Simulation summary

Task: estimate the HSE result for AsGa<sub>2</sub>AlP<sub>4</sub> (P-4m2).
Answer: calculated band gap 0.00 eV